First-principles data

FeZn(1 1 0) surface (P4/mmm), 5.4 Å film
functional: PBEsol+DMFT
largest lasting moment of a d shell in the paramagnet: 2.303 μB
largest instantaneous moment of a d shell: 2.541 μB

CrZrTaC3 (Imm2), B substitutional on C (site 1 of 3), 1 in 15
functional: PBEsol+DMFT
largest lasting moment of a d shell in the paramagnet: 1.827 μB
largest instantaneous moment of a d shell: 2.507 μB